Simulation summary

Compound, Case, Functional, Remark, Electric quadrupole coupling constant C_Q of the O-17 nucleus [MHz], ηQ
"a-InGaZnO4 (low density, 4.75 g/cc)", "O atom (bonded to 2 In and 1 Ga; 3.32 Å from the defect) at interstitial H (charge -1; as H on metal; nearest metals Zn at 1.7 Å, In at 1.9 Å, In at 3.4 Å, Zn at 3.5 Å and Ga at 3.5 Å)", r2SCAN meta-GGA, such values missed their lab check; a learned potential made the glass; usually not the lowest form at this charge; includes a lasting rearrangement of the glass, -5.25, 0.83